DFT results

[r2SCAN] amorphous indium gallium zinc oxide with an atomic ratio of In:Ga:Zn = 3:1:1, O atom (bonded to 2 In, 1 Ga and 1 Zn; 2.62 Å from the defect) at an O vacancy (charge +2; the missing O was bonded to 2 In and 2 Zn; nearest metals Zn at 2.2 Å, In at 2.5 Å, Zn at 2.6 Å, In at 2.7 Å and Zn at 3.6 Å) (remark: not checked against measurements; a learned potential made the glass; without the cell's charged background, about 0.2 eV higher per unit of positive charge; with the core hole its sign may differ): initial-state O 1s binding-energy shift (relative to its element's mean in the defect-free film) = 0.54 eV, initial-state O 1s binding-energy shift (relative to the same atom without the defect) = 0.44 eV
[r2SCAN] amorphous InGaO_x (In/Ga = 1/1), O atom (bonded to 1 In and 2 Ga; 3.35 Å from the defect) at an O vacancy (charge +2; the missing O was bonded to 3 Ga; nearest metals Ga at 2.0 Å, Ga at 2.2 Å, Ga at 2.3 Å, Ga at 3.2 Å and In at 3.5 Å) (remark: not checked against measurements; a learned potential made the glass; without the cell's charged background, about 0.2 eV higher per unit of positive charge; with the core hole its sign may differ): initial-state O 1s binding-energy shift (relative to its element's mean in the defect-free film) = 0.28 eV, initial-state O 1s binding-energy shift (relative to the same atom without the defect) = 0.18 eV